{"compound": "clean Ru(0001)", "system": "bis(hexafluoroacetylacetonato)copper adsorbed on a full inhibitor layer of aniline (bound by aniline → C6H6N* + ½ H2; 1.9 per nm²), 1.57 nm² surface unit cell, gas-phase pressure of 10 Pa", "method": "transition-state theory on r2SCAN+rVV10", "remark": "not checked against measurements; with estimated vibrations", "log10 θeq of the intact molecule at 250 °C, neglecting reactions": 0.0}
{"compound": "amorphous HfO2 with 6.7 OH/nm²", "system": "(cyclopentadienyl)tris(dimethylamido)hafnium adsorbed on a full inhibitor layer of 1-octanethiol (bound by OctSH + OH* → C8H17S* + H2O; 4.2 per nm²), 1.19 nm² surface unit cell, gas-phase pressure of 10 Pa", "method": "transition-state theory on r2SCAN+rVV10", "remark": "not checked against measurements; one patch of a glass that a learned potential made; with estimated vibrations", "log10 θeq of the intact molecule at 250 °C, neglecting reactions": -9.3}